Computed values

According to DFT-PBEsol, the (111) surface of CoPt3 (space group Pm-3m) (6.6 Å film) has a surface energy of 1.97 J m⁻². According to DFT-HSE06, the (100) surface of Ti2IrGe2 (space group P4/mnc) (12.8 Å film) (remark: doubtful: it includes the strain energy of another functional's geometry) has a surface energy of 1.59 J m⁻². At the r2SCAN+rVV10+SOC level, Al2Cs2P2S(1 1 0) (space group C2/m) (11.2 Å slab) (remark: doubtful: it includes the strain energy of another functional's geometry) shows a surface energy of 0.50 J m⁻². At the mBEEF level, a (11-20) slab of SrNiSi2 (strontium nickel silicide) (space group R3m) (5.8 Å slab) (remark: doubtful: it includes the strain energy of another functional's geometry) shows a surface energy of 0.88 J m⁻². According to EAM (force field), intermetallic TiFePt2(1 0 0) (space group I4/mmm) (3.8 Å slab) has a surface energy of 2.38 J m⁻². When Cr (Im-3m) is measured, the mean surface energy is 2.3 J/m² (solid-vapor, at the melting point). At the DFT-r2SCAN level, chromium(3 1 1) (space group Im-3m) (6.4 Å slab) shows a surface energy of 3.98 J m⁻². According to DFT-PBEsol, intermetallic Pt3Au2Cu4(1 0 0) (space group C2/m) (8.0 Å slab) has a surface energy of 1.90 J m⁻². According to DFT-PBEsol, ZnCaSbH(11-20) (space group R3m) (8.6 Å slab) has a surface energy of 0.55 J m⁻². At the DFT-PBEsol level, the (100) surface of VW (space group Cmmm) (7.7 Å film) shows a surface energy of 3.77 J m⁻². According to DFT-PBEsol, intermetallic Ag7Cu3(1 0 1) (space group P4/mmm) (8.4 Å slab) has a surface energy of 1.38 J m⁻². At the DFT-r2SCAN level, intermetallic Ba2Cd(1 1 0) (space group I4/mmm) (17.8 Å slab) shows a surface energy of 0.39 J m⁻². According to MACE-MPA-0 (machine-learned potential), intermetallic CoCu2(1 1 1) (space group Fm-3m) (9.4 Å slab) has a surface energy of 0.85 J m⁻².